First-principles data

With ωB97M-V//ωB97X-D3(BJ), we obtain for gaseous IrBr (name: iridium monobromide) (remark: not checked against measurements) a vertical ionization energy of 8.92 eV and an adiabatic IP of 8.90 eV. With PBE0-D3(BJ)//ωB97X-D3(BJ), we obtain for gaseous AlCl2(NHMe) (name: dichloro(methylamido)aluminium) a vertical ionization energy of 9.37 eV. Calculations on gaseous Te(SH)2 (name: bis(sulfanyl)tellurium) with CCSD(T)//ωB97X-D3(BJ) (remark: not checked against measurements) yield a vertical ionization energy of 8.79 eV, an adiabatic IP of 8.32 eV, an adiabatic electron affinity (AEA) of 1.40 eV and a first VDE of the corresponding monoanion of 2.51 eV. With CCSD(T)//ωB97X-D3(BJ), we obtain for gaseous MoBr3 (name: molybdenum tribromide) (remark: not checked against measurements) a vertical ionization energy of 8.72 eV, an adiabatic IP of 8.64 eV, a vertical electron affinity of 2.08 eV, an adiabatic electron affinity (AEA) of 2.74 eV and a first VDE of the corresponding monoanion of 3.22 eV. With B2GP-PLYP-D3(BJ)//ωB97X-D3(BJ), we obtain for gaseous P(SH)3 (name: tris(sulfanyl)phosphine) (remark: not checked against measurements) a vertical ionization energy of 8.70 eV, an adiabatic IP of 8.35 eV, an adiabatic EA with the anion optimized to a complex of weakly interacting fragments of 1.22 eV and an anion vertical detachment energy (anion consists of loosely bound fragments) of 1.94 eV. Calculations on gaseous Bi(SiH3)2 (name: bis(silyl)bismuth) with ωB97M-V//ωB97X-D3(BJ) (remark: not checked against measurements) yield a vertical ionization energy of 7.68 eV, an adiabatic IP of 7.45 eV, a vertical electron affinity of 1.76 eV, an adiabatic electron affinity (AEA) of 1.91 eV and a first VDE of the corresponding monoanion of 2.05 eV. Calculations on gaseous RuCp(SiH3)(CO) (name: carbonyl(cyclopentadienyl)(silyl)ruthenium) with B2GP-PLYP-D3(BJ)//ωB97X-D3(BJ) (remark: not checked against measurements) yield a vertical ionization energy of 8.19 eV, an adiabatic IP of 7.38 eV, a vertical electron affinity of 0.49 eV, an adiabatic electron affinity (AEA) for forming the rearranged anion of 1.20 eV and a VDE of the anion after isomerisation of 2.33 eV. Calculations on gaseous MnF4 (name: manganese tetrafluoride) with CCSD(T)//ωB97X-D3(BJ) (remark: not checked against measurements; a large triples correction; spin-contaminated) yield a vertical ionization energy of 12.92 eV and a first VDE of the corresponding monoanion of 6.74 eV.